DFT-PBEsol predicts that AlPt2 in Fm-3m, #225 (constrained to the Au2Al lattice) has a density of states N(E) averaged over approximately E_F ± 0.2 eV of 0.336 states/eV per atom and a ⟨v_F⟩ of 9.163 10⁵ m/s. mBJ gives TlMgSbCl6 in P312, #149 a calculated band-gap energy of 3.86 eV.